DFT results

1. Ti4AuN3 (space group #194), chlorine substituting for nitrogen (site 1 of 2), 16.7% Cl substitution: r2SCAN+SOC density of states within about 0.4 eV of the Fermi energy 0.551 states/eV per atom
2. Na2TlPO4(100) (space group #121), 11.2 Å thick film: DFT (r2SCAN) EA 3.07 eV
3. Li2UN2 (space group #164), neutral vacancy on the lithium sublattice, 30 atoms/cell: DFT-PBEsol average outward relaxation of the first-neighbor shell around the defect -0.072 Å, largest displacement of a host atom 0.357 Å
4. SrAu2Cu (space group #166): hybrid DFT (HSE06) density of states within about 0.2 eV of the Fermi energy 0.226 states/eV per atom, mean Fermi velocity ⟨v_F⟩ 9.537 10⁵ m/s
5. TiVW4N6 (space group #6), oxygen substituting for nitrogen (site 4 of 6), 1-in-12 replacement: DFT-PBEsol substitutional energy 0.02 eV
6. TaMoRuPt (space group Pmmm): DFT (r2SCAN) volume per atom 15.3 Å3/atom
7. KCuFCl2 (space group #140): SevenNet-l3i5 (machine-learned potential) formation energy -1.44 eV atom⁻¹
8. AgIn2 (space group #225): SOGGA (remark: doubtful) density of states within about 0.4 eV of the Fermi energy 0.348 states/eV per atom
9. ScCr2Ga4(101) (space group #139), 7.8 Å thick film: r2SCAN+rVV10 (remark: doubtful: it includes the strain energy of another functional's geometry) γ_surf 1.46 J/m^2
10. Rb5AgAs2 (space group #166), tin substituting for arsenic, 1-in-8 replacement: DFT (LDA) net spin magnetization integrated over the cell 0.993 Bohr magnetons, maximum local spin moment 0.532 Bohr magnetons
11. Zn3Ga5 (space group R-3m), Cd substituting for Zn, 1 in 12: DFT (r2SCAN) lattice parameter along the a axis 6.268 Å, c lattice constant 11.97 Å, mean distance between the dopant and its 6 nearest neighbours 2.799 Å, relative change in volume per atom 1.795 %
12. Rb2Na3Br5 (space group C2/m): hybrid DFT (HSE06) minimum nearest-neighbour distance 2.865 Å
13. KCN6O2 (space group P-1): DFT-PBEsol lowest zone-centre optic mode frequency (negative when imaginary) 54.17 cm-1
14. Zn2Cr3AlSe8 (space group #166), neutral copper interstitial, 28 atoms/cell: DFT (r2SCAN) theoretical maximum bandgap in the neighbourhood of the Fermi energy 0.790 eV, theoretical energy separation between the highest filled and lowest empty states 0.000 eV
15. ordered In0.375Ga0.375Al0.25Sb (space group #8), silicon substituting for gallium (site 1 of 3), 1-in-9 replacement: r2SCAN+rVV10+SOC (remark: doubtful: it includes the strain energy of another functional's geometry) substitutional energy 1.37 eV
16. TaNbPd (space group #129), neutral vacancy on the niobium sublattice, 24 atoms/cell: DFT (r2SCAN) density of states within about 0.4 eV of the Fermi energy 0.728 states/eV per atom
17. HgZnS2 (space group Pmn21): hybrid DFT (HSE06) average electron effective mass 0.14 mₑ
18. Y3PtPd2Sn3 (space group P-62m), (10-10) surface, 12.9 Å film: DFT-PBEsol theoretical band gap 0.00 eV
19. TaIrSi(001) (space group #62), 10.9 Å thick film: r2SCAN+D3(BJ) density of states within about 0.2 eV of the Fermi energy 0.595 states/eV per atom
20. ScHfZr2Ti4 (space group #38): MACE-MPA-0 (machine-learned potential) bulk elastic modulus 106 GPa
21. ordered Hf0.5Ti0.5VO4 (space group #6): DFT (r2SCAN) average distance from Ti to its 5 nearest neighbors 1.899 Å, average distance from Hf to its 5 nearest neighbors 2.001 Å
22. BiSbSeTe2 (space group #8): vdW-DF theoretical smallest valence-to-conduction band gap at the same k-point 0.261 eV
23. Ag2Ge4As3P3 (space group P1): MS0 (remark: doubtful: it includes the strain energy of another functional's geometry) formation energy 0.04 eV atom⁻¹
24. Y3Pt2Ni (space group #123): r2SCAN+rVV10 density of states within about 0.2 eV of the Fermi energy 0.531 states/eV per atom
25. MnFeS2 (space group #115), 2D sheet, layer count 1: rVV10 (remark: doubtful) workfunction 5.02 eV
26. Ca2Cu4AlGe3 (space group C222), Fe substituting for Cu (site 2 of 3), 1 in 12: DFT-PBEsol (remark: doubtful) net spin magnetization integrated over the cell 1.828 Bohr magnetons
27. ordered GaP0.25As0.75 (space group #6), neutral vacancy on the phosphorus sublattice (site 1 of 2), 32 atoms/cell: DFT-PBEsol average outward relaxation of the first-neighbor shell around the defect -0.133 Å, largest displacement of a host atom 0.481 Å
28. NbVFe2 (space group #123), neutral vacancy on the vanadium sublattice, 32 atoms/cell: DFT (r2SCAN) (remark: doubtful) average outward relaxation of the first-neighbor shell around the defect -0.060 Å, largest displacement of a host atom 0.061 Å
29. K2FeRuS6 (space group R3m): DFT (r2SCAN) bulk elastic modulus 36 GPa
30. VFe2Pt2, slab model of the (001) surface, t_film ≈ 8 Å, surface ∥ parent {110}_tet, Pd replacing the outermost Pt: DFT-PBEsol (remark: doubtful) average nearest-neighbor distance 2.532 Å, thickness t measured between outermost atomic centres 7.478 Å, substituent–host nearest-neighbor distance in the film 2.581 Å
31. SC16 gallium monoarsenide, scandium substituting for gallium, 1-in-16 replacement: DFT-PBEsol substitutional energy -1.07 eV
32. beta-trisilicon tetranitride, zinc substituting for silicon, 1-in-12 replacement: BEEF-vdW (remark: doubtful: the moment doesn't fit the electron count, so bands are partly filled on this k-mesh) theoretical maximum bandgap in the neighbourhood of the Fermi energy 4.143 eV, theoretical energy separation between the highest filled and lowest empty states 0.000 eV [experiment: undoped Si3N4 (amorphous): band gap = 4.8 eV (photoelectron spectroscopy)]